Simulation summary

Cu<sub>7</sub>Pd<sub>3</sub>(100) surface (#12), 6.4 Å film / DFT-HSE06 (remark: doubtful) / average DOS within approximately ±0.2 eV of the Fermi level: 0.210 states/eV per atom
Nb<sub>2</sub>SnPtS<sub>8</sub> (#6), 2D sheet, 1 layer / DFT-r2SCAN / work function: 5.9 eV
In<sub>3</sub>Mg<sub>5</sub>Sr<sub>2</sub> (#115), neutral In antisite on the Sr site (In<sub>Sr</sub>), 30-atom cell, from the pure elements / DFT-HSE06 (remark: doubtful: it includes the strain energy of another functional's geometry) / E<sub>form</sub>: 1.5 eV
SnAuSb (#216) / MACE-MPA-0 (machine-learned potential) / Voigt–Reuss–Hill shear modulus: 3.48 GPa / VRH-averaged elastic modulus E: 10.25 GPa / elastic stiffness c11: 84.77 GPa / elastic stiffness c12: 55.11 GPa / elastic stiffness c44: 0.46 GPa / Poisson's ratio (Hill): 0.474
SnInMg<sub>2</sub>Ba<sub>8</sub> (#139) / N12 / average DOS within approximately ±0.4 eV of the Fermi level: 1.030 states/eV per atom / ΔE<sub>mix</sub> vs. P4/mmm Ba<sub>4</sub>MgIn and P4/mmm Ba<sub>4</sub>MgSn: -2.718 meV atom⁻¹
L12 Fe3Ga (Pm-3m), Ag substituting for Fe, 1 in 24 / MACE-MPA-0 (machine-learned potential) / substitution energy: 1.1 eV
In<sub>3</sub>Ni<sub>3</sub>LuY<sub>2</sub> (#38) / DFT-PBEsol / average DOS within approximately ±0.4 eV of the Fermi level: 0.690 states/eV per atom / ΔE<sub>mix</sub> vs. P-62m YNiIn and P-62m LuNiIn: 1.246 meV atom⁻¹
Al<sub>7</sub>Ag<sub>2</sub>CaSr<sub>2</sub> (#12), neutral vacancy on the Sr sublattice (V<sub>Sr</sub>), 36-atom cell, from the pure elements / r²SCAN+D4 (remark: doubtful: it includes the strain energy of another functional's geometry) / E<sub>form</sub>: 2.2 eV
RuTi<sub>3</sub> (#225) / DFT-PBEsol / formation enthalpy: -0.3 eV per atom
CdHg3S2Te2 (Amm2), neutral Te vacancy (next to 4 Hg), 32-atom cell / DFT-r2SCAN / average outward relaxation of the first-neighbor shell around the defect: -0.109 Å / largest host-atom relaxation distance: 0.842 Å
ordered ZrPtS<sub>0.5</sub>Se<sub>3.5</sub> (#156), Sb incorporated on the Se sublattice (Sb<sub>Se</sub>) (site 3 of 7), 1 in 21 / rVV10 / substitution energy: 2.2 eV
SnPb<sub>4</sub>S<sub>5</sub>(010) surface (#12), 8.3 Å film / N12-SX / VBM depth below vacuum: 4.7 eV
Nb<sub>3</sub>Si<sub>2</sub> (#127), Ni incorporated on the Nb sublattice (Ni<sub>Nb</sub>) (6-fold site), 1 in 18 / DFT-r2SCAN / average DOS within approximately ±0.4 eV of the Fermi level: 0.472 states/eV per atom
In<sub>2</sub>PdLa<sub>2</sub>(010) surface (#12), 8.0 Å film / DFT-PBEsol / specific surface energy: 1.0 J/m2
ordered Hf<sub>0.5</sub>Ti<sub>1.5</sub>Pd(110) surface (#99), 4.4 Å film / DFT-r2SCAN / specific surface energy: 2.0 J/m2
Cu<sub>2</sub>Au<sub>3</sub>, slab cut parallel to the (001) plane, about 13 Å thick ({111} on the underlying tetragonal axes), with Ag for the outermost Au / DFT (LDA) / work function: 4.6 eV
Ba2LaTaO6 (R-3), Lu substituting for Ta, 1 in 4 / optB88-vdW (remark: doubtful: the moment doesn't fit the electron count, so bands are partly filled on this k-mesh) / total spin moment m<sub>s</sub> of the cell: 1.029 Bohr magnetons / maximum spin magnetic moment on a single atom: 0.157 Bohr magnetons
BaMgAu2Ga (I-4m2), (100) surface, 4.4 Å film / vdW-DF-C09 / computed bandgap: 0.0 eV
Mo<sub>3</sub>TaNb<sub>12</sub> (#38) / DFT-r2SCAN / V/N: 17 Å^3/atom
delta-Sb<sub>2</sub>Te / rev-vdW-DF2 (remark: doubtful) / average DOS within approximately ±0.4 eV of the Fermi level: 0.168 states/eV per atom
SnHfGe<sub>2</sub>O<sub>8</sub> (#12), neutral vacancy on the O sublattice (V<sub>O</sub>) (next to 1 Ge, 1 Hf and 1 Sn), 36-atom cell, from the pure elements / DFT-HSE06 / E<sub>form</sub>: 4.2 eV
Al<sub>3</sub>Ga<sub>2</sub>InP<sub>6</sub> (#5) / DFT-PBEsol / B<sub>0</sub>: 83 GPa
eulytine (Bi<sub>4</sub>Si<sub>3</sub>O<sub>12</sub>), Zr incorporated on the Bi sublattice (Zr<sub>Bi</sub>), 1 in 8 / DFT-HSE06 (remark: doubtful: it includes the strain energy of another functional's geometry) / substitution energy: -3.6 eV
ordered Ga<sub>0.5</sub>Al<sub>0.5</sub>As<sub>0.875</sub>Sb<sub>0.125</sub> (#8), neutral vacancy on the As sublattice (V<sub>As</sub>) (site 1 of 7), 32-atom cell, from the pure elements / DFT-r2SCAN (remark: doubtful) / E<sub>form</sub>: 3.5 eV
K2PtI2Br2 (Cmmm) / DFT-PBEsol (remark: doubtful) / static dielectric constant ε<sub>0</sub>: 7
Ge<sub>2</sub>Si<sub>5</sub>C (#8) / DFT-r2SCAN / lattice constant a: 9.258 Å / lattice parameter b: 3.671 Å / unit-cell parameter c: 8.895 Å / mass density: 3.271 g/cm3 / average nearest-neighbor distance ⟨d<sub>NN</sub>⟩: 2.154 Å / β (conventional cell): 90.02 deg
Rb3K2CuP2 (R-3m) / HISS / Voigt–Reuss–Hill shear modulus: 9.54 GPa / VRH-averaged elastic modulus E: 24.78 GPa / elastic stiffness c11: 38.35 GPa / elastic stiffness c12: 15.01 GPa / elastic stiffness c13: 5.94 GPa / elastic stiffness c33: 54.22 GPa
CrMo<sub>3</sub>C<sub>4</sub>(100) surface (#44), 7.1 Å film / DFT-r2SCAN / average DOS within approximately ±0.2 eV of the Fermi level: 0.463 states/eV per atom
In2AlNP2 (Imm2), (010) surface, 3.9 Å film / DFT-PBEsol / specific surface energy: 0.7 J/m2
Mg6In2Ga (P-62m), Cd substituting for In, 1 in 6 / DFT-PBEsol (remark: doubtful) / average DOS within approximately ±0.4 eV of the Fermi level: 0.322 states/eV per atom
RbSb(010) surface (#14), 14.3 Å film / DFT-HSE06 / work function: 3.0 eV
RuInO4, (001) film, about 8 Å thick (on the ordered crystal's own axes) / DFT-HSE06 (remark: not the ground state; doubtful) / CBM depth below vacuum: 5.2 eV